Computed values

transition-state theory on optB88-vdW//r2SCAN+rVV10 (no better than guessing on published processes) gives the initial uptake of bis(tert-butylimido)bis(dimethylamido)molybdenum with no inhibitor on bare Pt(111) versus amorphous SiO2 with 4.1 OH per nm² (precursor at 10 Pa) (remark: r2SCAN+rVV10 missed its lab check on sticking probabilities; first steps on ideal surfaces, not a film's selectivity; one patch of a glass that a learned potential made; the slab has a lower form; this approach missed its lab check on selectivity; uptake on Pt(111) may be too high; uptake on SiO2 may be too high) a log10 of the Pt(111)/SiO2 uptake rate ratio at 150 °C of 0.0, a log10 of the Pt(111)/SiO2 uptake rate ratio at 250 °C of 0.0 and a log10 of the Pt(111)/SiO2 uptake rate ratio at 350 °C of 0.0.